crystal; symmetry; method; ΔHf [eV per atom]
Be3Zn5S7Se; P3m1; PET-MAD-S 1.6 (machine-learned potential); -1.03